{"formula": "ordered W₀.₅Mo₀.₅S₂", "sg": "Pmmn", "case": "2D sheet, 2 layers", "xc": "HSE06@PBE", "electron affinity χ [eV]": 3.77}